a (001)-oriented SrRuO3/P4mm-PbTiO3/SrRuO3 heterostructure with SrO-terminated electrodes under short-circuit boundary conditions (17 cation planes thick, ending in TiO2, cubic perovskite SrRuO3 strained to fit the film, abrupt single-domain model, with Zr in place of all the outermost cations at its top interface, at the top electrode) was studied in RPBE on r2SCAN+rVV10 geometries (remark: the same calculation in r2SCAN+rVV10 missed its lab check; sensitive to spin; a band edge is near the Fermi level in r2SCAN+rVV10, so carriers may spill into the film; carriers spilled into the film in r2SCAN+rVV10, so barriers and fields reflect a pinned band edge, not the interface; includes any change in the interface's bonding), where its Φ_n(P away from electrode) − Φ_n(P toward electrode) equals 0.72 eV.

a shorted capacitor of polar (Pca21) Hf0.5Zr0.5O2 (111) between Mo(111) electrodes (6 cation planes thick, ordered alloy, bcc Mo strained to fit the film, abrupt single-domain model, polarization counted from cubic fluorite) was studied in LDA on r2SCAN+rVV10 geometries (remark: the same calculation in r2SCAN+rVV10 missed its lab check; the electrode is strained by up to 7.2%; includes any change in the interface's bonding), where its Φ_n(P away from electrode) − Φ_n(P toward electrode) equals -0.23 eV.